Calculations on Tl₂Ba₅F₁₂ (No. 166) with HSE06 yield a calculated energy band gap of 4.23 eV.
Calculations on CaPt₃O₆ (No. 65) with HSE06 yield a calculated Eg (direct) of 1.11 eV.